Simulation summary

We ran r2SCAN+rVV10//rev-vdW-DF2 on CCHOH on Ir(111) (remark: the same calculation in rev-vdW-DF2 missed its lab check) and found that its formation energy E_f with respect to gaseous CH4, H2O and H2 is 1.99 eV.

When Mo(CH3)Cp2Cl adsorbed on Mo(110) is calculated with optB88-vdW//rev-vdW-DF2 (remark: the same calculation in rev-vdW-DF2 missed its lab check; some starts fell apart, so it may be short-lived), the energy of formation from Mo(s), CH4(g), HCl(g) and H2(g) is 6.79 eV.

When F on O's site in amorphous InGaZnO4 (at an O site originally bonded to Ga at 1.86 Å, Ga at 1.90 Å, Zn at 2.06 Å, In at 2.29 Å, Fermi level at the conduction band minimum, against ½F2 and ½O2) is calculated with HSE06 (relaxed in HSE06) (remark: a learned potential made the glass; not checked against measurements; one site in one model), the defect formation energy, q = +1 is -0.35 eV.

When interstitial Cl in non-crystalline In-Zn oxide of metal ratio In:Zn = 2:1 (site-averaged, E_F at the CBM, relative to ½Cl2) is calculated with DFT-r2SCAN (remark: a learned potential made the glass; not checked against measurements), the defect formation energy, q = -1 is -0.59 eV.

We ran RPBE//rev-vdW-DF2 on Al(N(CH3)3) adsorbed at the Al/Sc-terminated (111) face of Al3Sc (remark: the same calculation in rev-vdW-DF2 missed its lab check) and found that its energy of formation from Al(s), CH4(g), NH3(g) and H2(g) is 2.84 eV.

We ran DFT-HSE06 on F on O's site in amorphous In-Ga-Zn oxide (In:Ga:Zn = 1:1:2) (at an O site originally bonded to Zn at 1.94 Å, Zn at 2.00 Å, In at 2.12 Å, Ga at 2.14 Å, Fermi level at the conduction band minimum, against ½F2 and ½O2) (remark: a learned potential made the glass; not checked against measurements; one site in one model; includes a lasting rearrangement of the glass) and found that its defect formation energy, q = +1 is -0.51 eV.

When interstitial O near the interface of HfO2/SiO2 on Si(001) (0.8 Å into the Si from interface 1, the upper (001) face of Si against SiO2, bonded to 2 Si at charge 0, Fermi level at the VBM of Si, against O2 molecules) is calculated with HISS (remark: one site in one model; not converged with the cell's size; not checked against measurements), the formation energy (q = 0) is -4.39 eV.

When an interstitial N2 molecule in a-InGaO with In:Ga = 1:1 (at the edge of a void, where it stays intact as N2 at net charge 0, neither N attached to a metal, electron chemical potential at the CBM, N2 gas reservoir) is calculated with DD-PBE0 (remark: a learned potential made the glass; not checked against measurements; without dispersion; one site in one model), the defect formation energy, q = 0 is 1.51 eV.

We ran r2SCAN+rVV10//rev-vdW-DF2 on cyclo[C(C(C)(CH3))CCC(CH)CHCH] adsorbate on the (0001) surface of ruthenium (remark: the same calculation in rev-vdW-DF2 missed its lab check) and found that its ΔE_form (ref. CH4(g) and H2(g)) is 11.18 eV.

We ran rev-vdW-DF2 on Ru(CH3CH(CH2)CH3)F4 on the Al termination of RuAl(100) (remark: this method missed its lab check) and found that its energy of formation from Ru(s), CH4(g), HF(g) and H2(g) is -2.18 eV.

We ran HISS on H_i near the interfaces of the Hf0.5Zr0.5O2/SiO2/Si(001) stack (1.0 Å into the Si from interface 1, the upper (001) face of Si against SiO2, bonded to 2 Si at charge +1, bonded to 1 Si at charge -1, Fermi level at the VBM of Si, against H2 molecules) (remark: one site in one model; not checked against measurements) and found that its formation energy (q = +1) is 0.34 eV.

When N/Ti-terminated TiN(100) with adsorbed Ti(HI)NI is calculated with RPBE//rev-vdW-DF2 (remark: the same calculation in rev-vdW-DF2 missed its lab check), the energy of formation from Ti(s), HI(g), NH3(g) and H2(g) is -1.33 eV.

We ran DFT-HSE06 on interstitial O in non-crystalline In-Ga oxide of metal ratio In:Ga = 1:5 (at a site where it rests at charge 0 as a peroxide ion, with O bonded to Ga at 2.00 Å, Ga at 2.02 Å, and O bonded to Ga at 1.86 Å, In at 2.52 Å, Fermi level at the conduction band minimum, against ½O2) (remark: a learned potential made the glass; not checked against measurements, and a related check on crystals missed; a single hole may be bound too weakly; one site in one model) and found that its defect formation energy, q = -1 is 0.27 eV.

We ran RPBE//rev-vdW-DF2 on Co/Si-terminated CoSi(100) with adsorbed SiCH2CHCH2 (remark: the same calculation in rev-vdW-DF2 missed its lab check) and found that its formation energy E_f with respect to gaseous CH4, SiH4 and H2 is 2.80 eV.

When atomic Si adsorbate/Ni(111) system is calculated with rev-vdW-DF2 (remark: this method missed its lab check), the ΔE_form (ref. SiH4(g) and H2(g)) is -0.85 eV.

When self-trapped holes (a peroxide at charge +2) in amorphous In-Ga oxide (In:Ga = 3:1) (on atoms within a few Å of an O site at the top of the valence band, originally bonded to In at 2.02 Å, In at 2.05 Å, In at 2.10 Å, Fermi level at the conduction band minimum, against the perfect film) is calculated with HISS (remark: a learned potential made the glass; not checked against measurements, and a related check on crystals missed; one site in one model), the defect formation energy, q = +2 is 3.68 eV.

When Al(EtCp)I adsorbed on Al/Co-terminated CoAl(110) is calculated with RPBE//rev-vdW-DF2 (remark: the same calculation in rev-vdW-DF2 missed its lab check), the energy of formation from Al(s), CH4(g), HI(g) and H2(g) is 5.77 eV.

We ran HSE06 (relaxed in HSE06) on one F atom replacing one O atom in amorphous In-Ga-Zn oxide (In:Ga:Zn atomic ratio 1:4:1) (E_F = E_C, relative to ½F2 and ½O2, O site bonded in the pristine host to Ga at 1.85, 1.90 and 2.13 Å and Zn at 2.20 Å) (remark: a learned potential made the glass; not checked against measurements; one site in one model) and found that its defect formation energy, q = +1 is -0.44 eV and its defect formation energy, q = -1 is 0.77 eV.

When Al/Ir-terminated IrAl(110) with adsorbed CH3O is calculated with rev-vdW-DF2 (remark: this method missed its lab check), the formation energy E_f with respect to gaseous CH4, H2O and H2 is 0.32 eV.

We ran HISS on an N vacancy in the near-interface region of Si3N4 on polar-face Al0.25Ga0.75N (3.7 Å from the N-face Al0.25Ga0.75N (000-1) interface (interface 2) into the amorphous Si3N4, bonded to 3 Si, E_F at the Al0.25Ga0.75N VBM, N2-molecule reservoir) (remark: one site in one model; includes a wider rearrangement of the stack; the carrier is trapped on other atoms nearby; not converged with the cell's size; not checked against measurements) and found that its formation energy (q = 0) is 1.30 eV.

When SiN(C(CH3)(NCH3))(CH3) adsorbed on Si-terminated MnP-type RhSi(011) (axes b < a < c) is calculated with r2SCAN+rVV10//rev-vdW-DF2 (remark: the same calculation in rev-vdW-DF2 missed its lab check), the formation energy (gas-phase reference states: CH4, NH3, SiH4, H2) is 2.40 eV.

When Mo(CO)5 on Si-terminated tetragonal MoSi2(112) with 2.4 preadsorbed Cl atoms per nm² (cell cross-section 1.65 nm^2) is calculated with rev-vdW-DF2 (remark: this method missed its lab check on clean surfaces), the energy of formation from Mo(s), CH4(g), H2O(g) and H2(g) is 8.52 eV and the adsorption energy difference from the bare surface (positive if weaker) is 0.10 eV.

We ran optB88-vdW//rev-vdW-DF2 on Ni/Si-terminated NiSi(111) with adsorbed CH2NC (remark: the same calculation in rev-vdW-DF2 missed its lab check) and found that its formation energy E_f with respect to gaseous CH4, NH3 and H2 is 2.64 eV.

We ran RPBE//rev-vdW-DF2 on Cu(cyclo[CCHCHCHCH])(P(CH3)3) adsorbed on Cu(111) (remark: the same calculation in rev-vdW-DF2 missed its lab check) and found that its energy of formation from Cu(s), CH4(g), PH3(g) and H2(g) is 9.00 eV.

When H_O (one H on an O site) in amorphous In-Ga-Zn oxide with In:Ga:Zn = 2:1:3 (mean over sites, E_F = E_c, versus ½O2 and ½H2) is calculated with DFT-r2SCAN (remark: a learned potential made the glass; not checked against measurements), the defect formation energy, q = +1 is 2.88 eV.

When interstitial O in amorphous In-Ga-Zn oxide (In:Ga:Zn = 2:3:1) (at a site where it rests at charge 0 as a peroxide ion, with O bonded to Ga at 1.97 Å, In at 2.33 Å, In at 2.58 Å, and O bonded to In at 2.29 Å, In at 2.43 Å, Fermi level at the conduction band minimum, against ½O2) is calculated with DD-PBE0 (remark: a learned potential made the glass; not checked against measurements, and a related check on crystals missed; one site in one model), the defect formation energy, q = 0 is 1.08 eV and the defect formation energy, q = -2 is -2.33 eV.

We ran optB88-vdW//rev-vdW-DF2 on Mo((CH3)3CN)2(HN(CH3)2)(N(CH3)2)(NH2) adsorbed on Mo/N-terminated β-Mo2N(001) (remark: the same calculation in rev-vdW-DF2 missed its lab check; some starts fell apart, so it may be short-lived) and found that its energy of formation from Mo(s), CH4(g), NH3(g) and H2(g) is 4.23 eV.

We ran DFT-HSE06 on an additional H2O unit in noncrystalline In2O3 (present as the molecule or as two hydroxyl species) (at a site beside a void where it rests at charge 0 as two hydroxyls, with O bonded to In at 2.14 Å, In at 2.20 Å, and O bonded to In at 2.15 Å, In at 2.22 Å, In at 2.23 Å, Fermi level at the conduction band minimum, against water vapour) (remark: a learned potential made the glass; not checked against measurements, and a related check on crystals missed; without dispersion; one site in one model) and found that its defect formation energy, q = 0 is -1.19 eV.

When O at an interstitial site in amorphous In-Ga-Zn oxide (In:Ga:Zn = 2:1:1 at. ratio) (at a site where it rests at charge 0 as a peroxide ion, with O bonded to In at 2.25 Å, In at 2.38 Å, In at 2.43 Å, and O bonded to In at 2.27 Å, Ga at 2.34 Å, In at 2.47 Å, Fermi level at the conduction band minimum, against ½O2) is calculated with HISS (remark: a learned potential made the glass; not checked against measurements, and a related check on crystals missed; one site in one model), the defect formation energy, q = 0 is 0.88 eV.

When F on O's site in amorphous In-Ga-Zn oxide (In:Ga:Zn = 1:3:2) (at an O site originally bonded to Ga at 1.85 Å, In at 2.06 Å, In at 2.12 Å, Zn at 2.47 Å, Fermi level at the conduction band minimum, against ½F2 and ½O2) is calculated with DFT-HSE06 (remark: a learned potential made the glass; not checked against measurements; one site in one model), the defect formation energy, q = +1 is -0.19 eV.

When Al/Rh-terminated RhAl(110) with adsorbed CH3NC(CH3)NC is calculated with optB88-vdW//rev-vdW-DF2 (remark: the same calculation in rev-vdW-DF2 missed its lab check), the formation energy E_f with respect to gaseous CH4, NH3 and H2 is 4.50 eV.

When CH3C(CH2)NCHC on Ni-terminated δ-Ni2Si(100), axes b < a < c is calculated with r2SCAN+rVV10//rev-vdW-DF2 (remark: the same calculation in rev-vdW-DF2 missed its lab check; the surface itself rearranges), the formation energy E_f with respect to gaseous CH4, NH3 and H2 is 6.16 eV.